Computed values

* molybdenum mononitride (space group P63/mmc), (11-20) face, 5.7 Å thick: DFT-PBEsol E_vac − EF 4.24 eV; vs experimental value: MoN (phase not stated): work function = 5.33 eV (capacitor top electrode material)
* magnesium germanium nitride (space group R-3m), (10-10) face, 3.4 Å thick: DFT-PBE E_vac − EF 5.30 eV
* copper monoselenide (space group F-43m), (110) face, 3.8 Å thick: PBE+D3 E_vac − EF 5.61 eV
* Ti3Sn (space group Cmcm), (001) surface, 7.0 Å film: r²SCAN+rVV10 E_vac − EF 4.34 eV
* orthorhombic nickel germanide (space group Pnma), (010) face, 5.2 Å thick: DFT-PBE E_vac − EF 4.30 eV
* ScTaGa2As2 (space group F222), (110) face, 6.6 Å thick: DFT-PBEsol E_vac − EF 4.24 eV
* SnPbGe2 (space group Pmn21), (100) face, 8.8 Å thick: DFT (LDA) E_vac − EF 4.70 eV
* GeSb2SeTe3, Sn dopant on a Sb site (SnSb) (next to 6 Te) in a sheet, 25% Sn substitution: DFT (LDA) (remark: doubtful) E_vac − EF 4.84 eV
* Sc3AlIn2N6 (space group C2/m), (100) face, 4.7 Å thick: DFT-PBE E_vac − EF 3.57 eV
* aluminum arsenide, (110)-cut slab, ~10 Å thick, outermost As replaced by N: DFT-PBE E_vac − EF 4.70 eV
* AuCuSn2 (space group Imm2), (010) surface, 5.3 Å film: DFT-PBE E_vac − EF 4.34 eV
* titanium sesquioxide (space group R-3c), (0001) face, 4.6 Å thick: DFT-PBE E_vac − EF 3.22 eV; vs experimental value: Ti2O3 (R-3c): work function = 3.9 eV (single crystal, (10-12) face, UHV cleaved)
* LaPtGe (space group I41md), (110) face, 4.6 Å thick: DFT-PBEsol E_vac − EF 3.09 eV
* tungsten (space group Im-3m), (111) face, 3.6 Å thick: DFT-PBEsol E_vac − EF 4.34 eV; vs experimental value: work function = 4.35 eV (single crystal, (111) face)
* NbMoN2 (space group P-6m2), (11-20) surface, 5.8 Å film: DFT-r2SCAN E_vac − EF 4.29 eV
* Ga2Ta3 (space group P4/mbm), (100) surface, 13.7 Å film: DFT-PBEsol E_vac − EF 4.45 eV